First-principles data

[GGA-PBE] TaNb2V3N6 [P-6] (remark: doubtful: it includes the strain energy of another functional's geometry): TaVN2–NbVN2 mixing energy (P-6 endmembers as reference) = 5.867 meV/atom